DFT results

- Pb6ZnSnSe3Te5 (space group Amm2): GFN1-xTB (tight binding) (remark: doubtful: the cell and its end members may not have kept one structure) formation energy referenced to the Amm2 phases of Pb6Sn2Se3Te5 and Pb6Zn2Se3Te5 -21.70 meV per atom
- MnFe (space group P4/mmm, tetragonal): MEAM (force field) volume per atom 12 Å³ per atom
- HfZr2Se6 (space group R-3, rhombohedral): HSE06@PBE theoretical bandgap 1.2 eV
- layered LiCoO2, +2% biaxial strain in the (0001) plane: PBE0 theoretical maximum gap around the Fermi energy 4.839 eV, theoretical ε(lowest unoccupied) − ε(highest occupied) 4.839 eV
- InAlS3(10-10) surface (space group R-3, rhombohedral), slab thickness = 5.5 Å: PBE γ_surf 0.2 J/m²
- YSc2Al2N5 (space group C2/m, monoclinic), neutral interstitial H, 30-atom supercell: r²SCAN highest spin moment of any atom 0.131 μB
- TiSnS3Se (space group P3m1), Ta substituting for Ti, 1 in 4: HSE06 (remark: doubtful: the step to a band edge, which was taken from another method's bands, may not hold here) theoretical ε(lowest unoccupied) − ε(highest occupied) 0.000 eV
- HfNbNO3(100) surface (space group P21, monoclinic), slab thickness = 14.9 Å: r²SCAN mean nearest-neighbour (NN) spacing 1.987 Å, film thickness (nucleus to nucleus) 14.21 Å, separation of the closest pair of atoms 1.846 Å
- InAs(001) surface (space group Pa-3, cubic), slab thickness = 11.1 Å: PBEsol electron affinity (EA) 4.4 eV [measured: InAs (F-43m): electron affinity = 4.9 eV (300 K)]
- Co3Pd(100) surface (space group Imm2, orthorhombic), slab thickness = 5.1 Å: PBEsol γ_surf 2.5 J/m²
- Co, (0001) film, about 14 Å thick, with Ir for the outermost Co: LDA (VWN) density of states within about 0.2 eV of the Fermi energy 1.100 states/eV per atom, spin polarization near EF -22.67 %, highest spin moment of any atom 1.676 μB
- InAlNSb(11-20) surface (space group P3m1, trigonal), slab thickness = 7.7 Å: PBEsol γ_surf 0.2 J/m²